Calculated properties

Within PBE0, F₄₈Ge₇MnPb₈ (P1̄, triclinic) is found to have a D_calc of 4.98 g/cc and a decomposition energy (negative if stable) of -2 meV atom⁻¹. A (101̄1)-oriented surface of Al₁₅Ca₄ (R3̄m, rhombohedral) was studied in r2SCAN, where its surface energy γ equals 0.72 J/m^2. Within r2SCAN, a (1 0 2̄)-oriented surface of Pd₇Se₂ (P2₁/c, monoclinic) is found to have a surface energy γ of 0.91 J/m^2. Sn₂Te₅ (P1, triclinic) was studied in r2SCAN+rVV10, where its total magnetic moment per atom equals 0.00 μB per atom. kesterite Cu₂SiTe₄Zn was studied in r2SCAN, where its bulk elastic modulus equals 56 GPa. BCoFe (Fmmm, orthorhombic) was studied in r2SCAN, where its surface energy γ of the lowest-energy face in its most stable termination equals 2.55 J/m^2 and its work function Φ for the most stable facet and termination equals 4.78 eV. Within r2SCAN, a H interstitial defect in Nb₁₃Ti₃ (Pm3̄m, cubic) is found to have an interstitial hydrogen binding energy of 0.59 eV, a relaxation volume Ω_rel of an interstitial hydrogen atom of 2.6 Å³ and a Δμ_tot of the cell upon incorporation of a single H atom of -6.29 μ_B. The (21-30) surface of Zr2MnFe3 (P63/mmc) was studied in r2SCAN, where its surface energy γ equals 2.37 J/m^2. AlBa₂₄O₆₀Sc₂₃ (Pm, monoclinic) was studied in r2SCAN, where its E_form equals -3.41 eV per atom. Within r2SCAN, AlFe₂Mn (I4/mmm, tetragonal) is found to have an energy gain of noncollinear order over the lowest collinear state of 42.1 meV per magnetic atom, a frozen-geometry noncollinear (NCL) energy gain of 39.8 meV per magnetic atom, an energy gain of noncoplanar order over the lowest coplanar or collinear state of 0.0 meV per magnetic atom, an E(trial's own order) − E(lowest order found, collinear or not) of 42.1 meV per magnetic atom, a relative spin angle θ for the closest neighbors that are not collinear of 60 ° and a net magnetic moment per magnetic atom with unconstrained spin directions of 0.00 μ_B. BaLa2O4 (Fd-3m) was studied in HSE06, where its calculated minimum direct band gap equals 4.86 eV, its D_calc equals 5.56 g/cc and its decomposition energy (negative if stable) equals -2 meV atom⁻¹. B₆Pt₁₂Sc (Cmc2₁, orthorhombic) was studied in r2SCAN, where its total magnetic moment per atom equals 0.00 μB per atom. Sn2P2S6 (R-3) (no spin) was studied in HSE06+D3, where its E_form equals -0.36 eV per atom. Ca₆O₈Zr (Fm3̄m, cubic) was studied in HSE06, where its cell volume per atom equals 14.5 Å^3/atom. A (3 0 1)-oriented surface of B₂CrTa₂ (P4/mbm, tetragonal) (non-spin-polarized) was studied in r2SCAN, where its surface energy γ equals 3.89 J/m^2. A (0 0 1)-oriented surface of GdMo₅O₈ (P2₁/c, monoclinic) was studied in r2SCAN, where its surface energy γ equals 1.40 J/m^2.